| formula | space group | case | theory | remark | result | observed |
|---|---|---|---|---|---|---|
| TaMoSe₂Te₂ | P3m1, No. 156 | bismuth substituting for tellurium (BiTe) (next to 3 Mo), +1.2% equibiaxial strain parallel to (0001), Bi doping level 12.5% | PBE | doubtful | density of states within about 0.4 eV of the Fermi energy 0.562 states/eV per atom | - |
| Li₂SbNbO₆ | R3̄, No. 148 | (112̄0) slab, 7.7 Å thick | PBEsol | - | surface energy per unit area 1.3 J/m² | - |
| Li₄SrPb₃N₄ | I4̄2m, No. 121 | - | vdW-DF-C09 | - | computed bandgap energy 0.0 eV | - |
| RhCo2 | Immm | - | MACE-MPA-0 (machine-learned potential) | without LO-TO splitting | highest-frequency Γ mode without LO–TO splitting 212 1/cm | - |
| ordered Sn₀.₅Ge₀.₅O₂ | Cmmm, No. 65 | (010) slab, 10.0 Å thick | r2SCAN+rVV10 | - | electron affinity (EA) 6.3 eV | - |
| ordered Ge₀.₁₂₅Si₀.₈₇₅ | Pm, No. 6 | neutral germanium on the silicon site (GeSi) (site 1 of 7), 32-atom supercell, Ge-rich conditions | PBEsol | - | defect formation energy 0.1 eV | - |
| calcium fluoride (CaF₂) | Pmc2₁, No. 26 | (010) slab, 12.5 Å thick | PBEsol | - | surface energy per unit area 0.8 J/m² | CaF2 (Fm-3m): surface energy 0.45 J/m² (experimental) |
| KSbSe2 | P2/c | (001) surface, 18.8 Å film | HSE06@PBE | - | electron affinity (EA) 3.4 eV | - |
| Bi2OS2 | P4/nmm | sheet, 2 layers | PBE+D3 | - | cleavage energy 0.7 J/m² | - |
| HgGaAlO₄ | R3m, No. 160 | - | MACE-MPA-0 (machine-learned potential) | - | single-crystal elastic constant C44 27.90 GPa | - |
| WPtPd | Imm2 | - | r2SCAN | doubtful: it includes the strain energy of another functional's geometry | E_form -0.2 eV per atom | - |
| beta-gallium(II) selenide | P6₃/mmc, No. 194 | nanosheet, N = 3 layers | HSE06@PBE | - | electron affinity (EA) 3.6 eV | GaSe (phase not stated): electron affinity 3.35 eV |
| Na4MgTe2BrCl | I4mm | - | r2SCAN | doubtful: it includes the strain energy of another functional's geometry | mixing enthalpy with respect to I4/mmm Na₄MgTe₂Cl₂ and I4/mmm Na₄MgTe₂Br₂ -1.309 meV atom⁻¹ | - |
| MgZnCdO3 | Cm | - | PBEsol | doubtful | directionally averaged hole effective mass (harmonic mean) 0.488 m0 | - |
| NbWS₄ | P6̄m2, No. 187 | chlorine substituting for sulfur (ClS) (next to 3 W), 1 out of 16 | PBE+D3(BJ) | - | substitutional energy 0.8 eV | - |
| InAlAsSb | P3m1, No. 156 | (112̄0) slab, 10.8 Å thick | PBE | - | electron affinity (EA) 4.1 eV | - |